* Ba5Sr2 [R-3m], (11-20) surface, 6.8 Å film: r2SCAN D(E) averaged from about 0.2 eV below to about 0.2 eV above EF 1.306 states/eV per atom
* GaIY [P-3m1], 2D sheet, thickness of 2 layers: HSE06+D3(BJ) D(E) averaged from about 0.2 eV below to about 0.2 eV above EF 0.149 states/eV per atom